Simulation summary

crystal, system, method, result
the transition state for diffusion of C into the Al/Sc-terminated Al3Sc(111) surface, "1.1 C atoms/nm², between its most stable site up to 2.15 Å deep and that 2.15 to 4.3 Å deep", rev-vdW-DF2, C height above the topmost atoms of the clean surface -3.69 angstrom; closest carbon–aluminum contact distance 1.92 angstrom; closest carbon–scandium contact distance 2.18 angstrom; C Bader charge -2.48 e
saddle point for C migration into the Al/Ni-terminated (110) surface of NiAl, "θ_C = 1.4 atoms/nm², between the lowest surface minimum and the lowest subsurface minimum at depth ≤ 2.15 Å", rev-vdW-DF2, C height above the topmost atoms of the clean surface -0.46 angstrom; closest carbon–nickel contact distance 1.86 angstrom; closest carbon–aluminum contact distance 1.95 angstrom; C Bader charge -1.71 e
C in place of one Al atom 1.1 Å below the Al-terminated Al3Ti(110) surface, C relaxes off the site, rev-vdW-DF2, C height above the topmost atoms of the clean surface -2.55 angstrom; off-center displacement of C 2.00 angstrom; closest carbon–titanium contact distance 2.01 angstrom; closest carbon–aluminum contact distance 2.03 angstrom; C Bader charge -2.41 e; largest atomic displacement in the host lattice 0.22 angstrom
C in place of one Si atom 3.3 Å below the Ni/Si-terminated NiSi(010) surface, axes b < a < c, rev-vdW-DF2, C height above the topmost atoms of the clean surface -3.38 angstrom; off-center displacement of C 0.19 angstrom; closest carbon–nickel contact distance 1.97 angstrom; C Bader charge -0.69 e; largest atomic displacement in the host lattice 0.48 angstrom